DFT results

| crystal | symmetry | case | functional | result | expt. |
|---|---|---|---|---|---|
| Ce2NiGa10 | I4/mmm | - | r2SCAN | formation energy -0.5 eV atom⁻¹ | - |
| Mg2Pd5Cu | P4/mmm | - | r2SCAN | average volume per atom 15 Å³/atom | - |
| Sr3Ni7N4 | Immm | - | r2SCAN | magnetic moment 0.0 μB/atom | - |
| Na2ZnGeO4 | Pc | (010) surface | r2SCAN | VBM depth below vacuum 5.7 eV | - |
| Cd8Zn3ReTe12 | P1 | - | r2SCAN+rVV10 | density ρ 5.97 g/cm^3; crystal binding energy relative to isolated atoms 2.57 eV atom⁻¹ | - |
| Ca5ZnO6 | C2/m | - | HSE06 | computed lowest direct bandgap 5.00 eV | - |
| BaSn3S4 | Pm | - | HSE06 | computed energy gap 1.3 eV | - |
| body-centered cubic Ti | - | (100)-oriented surface | r2SCAN | surface energy 1.7 J/m² | Ti (Im-3m): mean surface energy 1.7 J/m² (high temperature, near melting point) |